Computed values

According to DFT-r2SCAN, YSc2GaN4 (space group No. 65) has a hole mass (harmonic mean over directions) of 0.401 m_e.